In2LuN5Sc2 [Imm2] was studied in r2SCAN meta-GGA, where its formation energy equals -1.24 eV/atom.

ordered CaMgSi1.5Ge1.5 [Pm] was studied in r²SCAN+D3(BJ), where its computed band gap equals 0.00 eV.

Br2IRb [R-3m] was studied in HSE06 hybrid DFT, where its lowest optical phonon at the zone centre (negative if imaginary) equals 24.06 cm⁻¹.

NbO [Pm-3m] (biaxial ε∥ = +1%, (110) plane) was studied in DFT (PBEsol) (remark: without LO-TO splitting), where its highest zone-center phonon frequency equals 500 cm-1.

CaMgPSbSr [Cmc21] was studied in r2SCAN meta-GGA (remark: without LO-TO splitting), where its highest zone-center phonon frequency equals 306 cm-1.

Ti2InAl [P4/mmm] was studied in DFT (PBEsol), where its bulk modulus equals 114 GPa.

La4LiS8Y [I-4] was studied in HSE06 hybrid DFT, where its computed band gap equals 2.78 eV.

Within SevenNet-l3i5 (machine-learned potential), In2Mg3O6 [R3m] is found to have a bulk modulus of 115 GPa.

ordered Hg0.25Zn0.5Cd0.25S0.25Se0.75 [Cm] (biaxial ε∥ = +0.75%, (001) plane) was studied in r2SCAN meta-GGA (remark: without LO-TO splitting), where its highest zone-center phonon frequency equals 267 cm-1.

Within r2SCAN meta-GGA, BaInSb [Cmc21] is found to have a highest zone-centre vibration of the computed cell of 137.3 cm⁻¹.

BeHg2MgS6Zn2 [Cm] was studied in r2SCAN meta-GGA, where its mean distance from Zn to its 4 nearest neighbours equals 2.330 Å and its mean distance from Be to its 4 nearest neighbours equals 2.184 Å.

Within DD-RSH-CAM, Br4LiNi [I-4] is found to have a computed band gap of 2.86 eV.

Within HSEsol, TiPt2 [Immm] is found to have a volume of 14.8 Å³/atom.

Within r²SCAN+rVV10, Sn2Cd2STe2Se [Pm] (on the lattice of Sn2Ge2STe2Se) is found to have a density of states within about 0.2 eV of the Fermi level of 0.093 states/eV per atom.

Within r²SCAN+D3(BJ), ordered In0.75Ga0.25Se0.5S0.5 [Cm] is found to have a hole mass (harmonic mean over directions) of 0.429 m_e.

Within SCAN0, B2C2Mg [Pnnm] is found to have a computed smallest direct gap of 3.524 eV.

Within SG4, AsBa [C2/m] is found to have a volume of 31.8 Å³/atom.

ordered Cd0.2Zn0.8Te [R3m] was studied in DFT (PBEsol), where its hole mass (harmonic mean over directions) equals 0.238 m_e, its shear modulus (Hill average) equals 21.13 GPa, its Young's modulus (Hill average) equals 55.22 GPa, its elastic constant C11 equals 77.09 GPa and its elastic constant C12 equals 35.14 GPa.

BaCa2O3 [Immm] was studied in rigid-ion Morse (force field), where its lowest optical phonon at the zone centre (negative if imaginary) equals 108.0 cm⁻¹.

Within r²SCAN+D3(BJ)-ATM, Zn2SiO4 [I-42d] (at 3 GPa) is found to have a static dielectric constant of 9.4. As measured, Zn2SiO4 (willemite, R-3) at ambient pressure has a static permittivity of 6.6 (ceramic, microwave frequency).

Within r2SCAN meta-GGA, vacancy-ordered double perovskite Br6Cs2Hf (keeping the Cs2HfCl6 lattice) is found to have a computed band gap of 3.53 eV.

Within vdW-DF2, Bi2Ge3S6 [R3m] is found to have a density of states within about 0.4 eV of the Fermi level of 0.207 states/eV per atom.

AsB3PSb [P3m1] (uniaxial [0001] strain of +0.8%) was studied in HSE06 hybrid DFT, where its computed band gap equals 1.06 eV.

Within AM05, LaS2Y [R3m] is found to have a formation energy of -2.03 eV/atom.

Within DFT (PBEsol), Rb2PdF6 [P-3m1] (at 5 GPa) is found to have a lowest optical phonon at the zone centre (negative if imaginary) of 96.82 cm⁻¹, a mean electronic relative permittivity of 2.788, a long-wavelength refractive index (mean over directions) of 1.670 and a birefringence (extraordinary less ordinary index) of -0.048.

Within r2SCAN meta-GGA, Co2CrMnTa2 [C2/m] (remark: doubtful: the cells may be in different spin or electronic states, so their differences needn't come from the stated change) is found to have an energy of mixing from Ta2CrMn3 and Ta2CrCo3 in the R-3m structure of -30.84 meV/atom.

Ge3S2Te [P-3m1] was studied in PET-MAD-S 1.6 (machine-learned potential), where its bulk modulus equals 59 GPa.

Within MACE-MPA-0 (machine-learned potential), AgHgAsO4 [I-4] is found to have a bulk modulus of 31 GPa.

Within rSCAN, Ni2Ga2Al [P-3m1] (remark: doubtful: it includes the strain energy of another functional's geometry) is found to have a formation energy of -0.51 eV/atom.

Within DFT (PBEsol), BaSrAg4Ge2Si2 [Amm2] is found to have a volume of 20.8 Å³/atom.

Within r2SCAN meta-GGA, Ag2CdTe4V [I-42m] (uniaxial [001] strain of -0.5%) is found to have a lattice constant a of 6.354 Å, a lattice constant c of 12.62 Å, a density of 5.796 g/cm³, a mean distance to the nearest neighbour of 2.668 Å, a shortest distance from V to its first shell of neighbours of 2.588 Å and a longest distance from V to its first shell of neighbours of 2.588 Å.

F5InK2 [P4/mmm] was studied in r²SCANh, where its volume equals 19.4 Å³/atom.